First-principles data

When a (101)-oriented surface of diiron boride (Fe2B) in I4/mcm (4.8 Å thick) is calculated with DFT-PBE, the net spin moment is 1.45 μB per atom.

We ran DFT-PBEsol on In3AlGaAs5 in Cm and found that its length of lattice vector a is 21.71 Å, its b is 4.181 Å, its c lattice constant is 5.919 Å, its calculated density is 5.240 g/cm3, its ⟨dNN⟩ is 2.509 Å and its conventional unit-cell parameter β is 105.8 deg.

When TaSi2 in Fddd is calculated with DFT (LDA), the density of states within about 0.2 eV of the Fermi energy is 0.290 states/eV per atom.

We ran PBE0@PBE on a sheet of InS in P63/mmc (1 layer) and found that its conduction band minimum below the vacuum level is 3.92 eV.

When WMo3Co4 in P-6m2 is calculated with DFT (LDA), the DOS spin polarization near EF is -6.96 %.

We ran PBE+D3(BJ) on TaMoS4 in P-3m1 and found that its density of states within about 0.4 eV of the Fermi energy is 0.317 states/eV per atom.

When the B_Ga (q = 0) defect in GaAlB2N4 in P3m1 (32-atom host supercell, chemical potentials taken from the elemental phases) is calculated with DFT (LDA) (remark: doubtful), the formation enthalpy is -1.89 eV.

When Ti3Co3SiGe2 in P-6 is calculated with PW91, the calculated energy band gap is 0.00 eV.

We ran DFT-PBEsol on Al substituting for Ga (5-fold site) in YPtGa3 in I-4m2 (1 in 15) and found that its length of lattice vector a is 4.065 Å, its c lattice constant is 10.79 Å, its mean dopant-site bond length (CN = 5) is 2.484 Å and its change in cell volume per atom is 0.266 %.

We ran DFT-PBEsol on a (001)-oriented surface of delta-hafnium nitride (6.7 Å thick) and found that its ⟨dNN⟩ is 2.190 Å, its z_max − z_min of the slab's atomic positions is 4.670 Å and its shortest interatomic distance d_min is 2.126 Å.

We ran r2SCAN+rVV10 on the P_Se defect in ZrSnS2Se2 in P2/m (x_P = 25%) (remark: doubtful) and found that its density of states within about 0.4 eV of the Fermi energy is 0.320 states/eV per atom.

We ran RPBE on InGaP2 in P3m1 (remark: doubtful: it includes the strain energy of another functional's geometry) and found that its formation energy from the elements is -0.28 eV/atom.